r2SCAN gives He at a vacancy trap on the Al sublattice of AlMo3 (Pm-3n) (He adjacent to 12 Mo) (remark: not checked against measurements) an interstitial He–vacancy binding energy without zero-point correction (positive = attractive) of 2.69 eV and a ZPE-corrected binding energy of interstitial helium to the vacancy (positive for attraction) of 2.72 eV.